We ran r2SCAN on Si substituting for Al in MnAl2 (Fddd) (25% Si) (remark: doubtful: the cells may differ in a second way, such as a distortion that only some of them made, so their differences needn't come from the stated change) and found that its D(E) averaged from about 0.4 eV below to about 0.4 eV above E$_F$ is 0.415 states/eV per atom, its spin polarisation of the electronic states near the Fermi level is -28.68 %, its total magnetization of the cell is 3.86 Bohr magnetons and its maximum local spin moment is 2.335 Bohr magnetons.